Calculated properties

PW91 gives SbBN2 (P-6m2) (on the lattice of AlBN2) a density of states within about 0.2 eV of the Fermi level of 0.384 states/eV per atom. PET-MAD-S 1.6 (machine-learned potential) predicts that Ga2BAs3 (P3m1, trigonal) (+1.2% biaxial strain in the (10-10) plane) has an energy relative to the unstrained cell of 3.375 meV/atom and a mean in-plane stress, positive in tension of 2.173 GPa. PBEsol gives ordered In0.5Ga0.5N (R-3m, rhombohedral) (at 16 GPa) (remark: without LO-TO splitting) a highest zone-center phonon frequency of 625 cm-1. PET-OMat-S (machine-learned potential) predicts that WRe7 (Pmmm) (remark: without LO-TO splitting) has a highest zone-center phonon frequency of 183 cm-1. PBEsol gives PtNi3Ge4 (Pm) a lattice constant a of 5.394 Å, a lattice constant b of 3.509 Å, a lattice constant c of 5.867 Å, a density of 9.894 g/cm³, a mean distance to the nearest neighbour of 2.363 Å and a β of the conventional cell of 90.16 °. PET-OMAD-S (machine-learned potential) predicts that Sc4GaN5 (I4/mmm) has an elastic constant C44 of 162.1 GPa, a Poisson's ratio (Hill average) of 0.187, a longitudinal speed of sound in a polycrystal of 9.038 km/s, a transverse speed of sound in a polycrystal of 5.609 km/s and an elastic Debye temperature of 831.6 K. PBEsol predicts that SnAuAg2 (F-43m, cubic) has a density of states within about 0.2 eV of the Fermi level of 0.237 states/eV per atom and a mean Fermi velocity of 10.17 10⁵ m/s. PET-OMat-S (machine-learned potential) predicts that ordered Sn0.125Si0.875 (R3, rhombohedral) has a volume of 19.8 Å³/atom. Experimentally, ZrO2 (phase not stated) has a formation enthalpy of -1100.8 kJ/mol (298 K). LDA gives tetragonal ZrO2 a formation energy of -3.88 eV/atom. LDA gives NiAs-type CrSb a net magnetic moment of 1.39 μB/atom. PBE+D3(BJ) predicts that a free-standing 2D crystal of BiSbSe2Te (+2% uniaxial strain along a shortest lattice vector) has an electron affinity of 4.76 eV. LDA gives cubic perovskite NbKO3 (+2.4% uniaxial strain along [111], other dimensions held) a computed smallest direct gap of 2.042 eV.